Computed values

Calculations on the Sn2Pb3S4Se (11-20) surface (No. 160) (film 8.5 angstroms in thickness) with WC yield an ionization potential of 4.4 eV.